PBE+D3(BJ) gives AlGa2In3S2Se4 (space group Cm, monoclinic) a CBM effective mass of 0.15 m_e. GGA-PBEsol predicts that Pb3CdSeSTe2 (space group P1) (remark: doubtful) has a CBM effective mass of 0.18 m_e. PBE+D3(BJ) predicts that Cl4Ta (space group C2/m, monoclinic) has a CBM effective mass of 2.15 m_e. optB88-vdW predicts that BiSbSe2Te (space group R3m, rhombohedral) has a CBM effective mass of 0.12 m_e. r²SCAN gives a sheet of H4SnN2F2 (space group C2/m) (2 layers) a CBM effective mass of 0.42 m_e. GGA-PBEsol predicts that GeMgO3 (space group R32, rhombohedral) has a CBM effective mass of 0.31 m_e. vdW-DF-C09 gives AlInN10Sc6Y2 (space group P1, triclinic) a CBM effective mass of 0.28 m_e. LDA gives Cs2Zn2B2AsP3O16 (space group P1) a CBM effective mass of 0.70 m_e.